HSE06 ΔSCF on r2SCAN+rVV10 geometries run on aminated m-HfO₂(001) with 3.8 bridging NH₂/nm² and 3.8 bridging OH/nm², N atom (bonded to 2 H and N, and to Hf of the surface; donating an H bond to O) of intact adsorbed N2H4, 0.95 nm⁻² coverage (remark: its lab check passed, but had no case like this; the surface is metastable, as it has a lower form) finished: binding energy E_b of the nitrogen 1s level with respect to the vacuum level of the surface without adsorbates (calibrated to one measured line) = 405.45 eV
rev-vdW-DF2 run on atomic Si adsorbed on the Al/Cu-terminated (001) surface of η2-CuAl (axis setting b < c < a), 1.23 nm² of surface per periodic cell (remark: lies above a mixture of thinner and denser layers in rev-vdW-DF2) finished: work function at an adsorbate density of 8.1 nm⁻² = 4.60 eV, Bader net charge per adsorbed species (mean) at 8.1/nm² = -0.41 e
HSE06 run on rutile GeO₂ (P4₂/mnm, tetragonal), Os on the Ge site, lowest-energy configuration for each charge state (remark: the spin is unsure; not checked against measurements) finished: E(+/2+) - E_VBM = 0.80 eV, pressure coefficient of the (+2/+1) charge transition level with respect to the valence band edge = 2 meV/GPa, rate of change with pressure of E_C − E_T for the (+2/+1) level = 50 meV/GPa
PBEsol on HSE06 geometries run on HfZrO4 (Pc), F on O's site next to La on Hf's site, polar orthorhombic phase, Hf and Zr in alternate (001) planes, charge -1, spin 1/2, on the O site with 1 Hf and 2 Zr at a mean 2.11 Å, about C1 symmetry, nucleus: Zr with 7 O at 2.07 to 2.21 Å, 3.31 Å from the atom with the most spin finished: net spin within the atom's Voronoi cell = 0.117 electrons
r2SCAN+rVV10 run on otherwise H-covered Si(001)-2×1, reaction F* + H* → HF(g) (recombinative desorption) at facing atoms of two dimer rows (Si-F and Si-H), 2.36 nm² cell (remark: this method missed its lab check on barriers) finished: activation energy = 3.34 eV, E(TS) − E(adsorbed products) = 0.02 eV, overall E_a (max. rise from any state to a later state, incl. desorption) = 3.37 eV
RPBE//r2SCAN+rVV10 run on hydroxylated α-Al₂O₃ (0001) with a bridging OH density of 15.3 nm⁻², reaction O-H* + (O)2Zr(NEtMe)2* → (O)3Zr(NEtMe)* + HNEtMe (later ligand exchange; following O-H* + Zr(NEtMe)4 → O-Zr(NEtMe)3* + HNEtMe and then O-H* + O-Zr(NEtMe)3* → (O)2Zr(NEtMe)2* + HNEtMe; the grafted Zr is bonded to two O and one OH of the surface), calculated in a cell of 1.37 square nanometers (remark: not checked against measurements) finished: reaction energy to the separated products = -0.97 eV, ΔE_rxn to the separated products at the best site found = -1.05 eV, reaction energy to the bound products, pre-desorption = -0.66 eV, E_des of the gas-phase product = -0.30 eV
r2SCAN run on wurtzite GaN (P63mc), Cd on Ga's site next to Zn on Ga's site, net spin 2 μB at charge 0 and 1 μB at charge -1 (remark: depends on the cell's size; such values missed their lab check) finished: free-to-bound emission linewidth at 0 K (electron capture in charge state 0) = 0.28 eV
r2SCAN run on amorphous Ga-Zn-O with Ga:Zn = 5:1, Ga atom (bonded to 4 O; 3.73 Å from the defect) at an O vacancy with one H 2.0 Å away (charge -1; as H on metal; the missing O was bonded to 3 Ga; the metals nearest to the vacant site are Ga at 1.2 Å, Ga at 1.5 Å, Ga at 2.9 Å, Ga at 3.3 Å and Ga at 3.5 Å) (remark: such values missed their lab check; a learned potential made the glass; metals trap two of the electrons; includes a lasting rearrangement of the glass; the sign means little, as η is near 1) finished: ⁷¹Ga quadrupolar coupling constant C_Q = -8.2 MHz, asymmetry parameter η of the electric field gradient tensor = 0.95
ωB97M-V//r2SCAN+rVV10 run on hydroxylated α-cristobalite SiO₂(101) with 4.9 single silanols per nm², reaction O-H* + V(NEtMe)4 → O-V(NEtMe)3* + HNEtMe (first ligand exchange), cell cross-section 1.63 nm² parallel to the surface (remark: not checked against measurements; other bonds change too) finished: E(separated products) − E(separated reactants) = -1.30 eV, reaction energy excluding product desorption (separated reactants to adsorbed products) = -2.03 eV, desorption energy of the gas-phase product = 0.74 eV
r2SCAN run on amorphous In-Ga-O with In:Ga = 2:1, O atom (bonded to 2 In and 1 Ga; 2.95 Å from the defect) at an O vacancy (charge 0; the missing O was bonded to 2 In and 2 Ga; nearest metals In at 1.7 Å, Ga at 1.7 Å, In at 2.1 Å, Ga at 2.9 Å and Ga at 3.6 Å) (remark: such values missed their lab check; a learned potential made the glass; includes a lasting rearrangement of the glass) finished: NQCC C_Q for ¹⁷O = 5.11 MHz, asymmetry parameter η of the electric field gradient tensor = 0.07
HSE06 on r2SCAN geometries run on amorphous Ga2O3, O atom (bonded to 3 Ga; 2.46 Å from the defect) at an O vacancy (charge +2; the missing O was bonded to 4 Ga; nearest metals Ga at 2.1 Å, Ga at 2.2 Å, Ga at 2.3 Å, Ga at 2.5 Å and Ga at 3.4 Å) (remark: such values missed their lab check; a learned potential made the glass) finished: NQCC C_Q for ¹⁷O = 5.75 MHz
ωB97M-V/SMD//B3LYP-D4 with 12 explicit outer waters run on [WO₂(C₂H₂O₃)(OH)(H₂O)]⁻(aq), octahedral, singlet, ligand bound by 1 alcohol O and 1 carboxyl O; ligand, in any protonation state: glycolate finished: total outer-water charge (IAO) = -0.22 e